Within LDA, Ge3 S1 Se3 Sn1 (Pm) (+3% strain applied along the [001] axis) is found to have a mean electron effective mass of 0.24 electron masses.